formula & symmetry & system & theory & result & experiment \\
\hline
CuAuCs2O2 & #12 & Pb_Cu, 1 out of 6 & GGA-PBE & theoretical widest band gap in the vicinity of the Fermi level 0.542 eV; theoretical gap between the highest occupied and lowest unoccupied levels 0.000 eV & - \\
KFeS2 & C2/c & - & PBE0 & theoretical widest band gap in the vicinity of the Fermi level 3.367 eV; theoretical gap between the highest occupied and lowest unoccupied levels 3.367 eV; largest atomic spin magnetic moment 3.539 Bohr magnetons & band gap = 0.35 eV, ordered moment = 2.43 μB (for Fe, moment 13 deg from chain axis) \\
6H-SiC & #186 & neutral Vac_C (site 1 of 3), 48-atom supercell & WC & theoretical widest band gap in the vicinity of the Fermi level 0.800 eV; theoretical gap between the highest occupied and lowest unoccupied levels 0.339 eV & undoped SiC (6H, P63mc): band gap = 3.0 eV (300 K) \\
Al4InScN6 & #8 & Cd_Al (site 2 of 2), with 25% cadmium & r²SCAN & theoretical widest band gap in the vicinity of the Fermi level 1.588 eV; theoretical gap between the highest occupied and lowest unoccupied levels 0.000 eV & - \\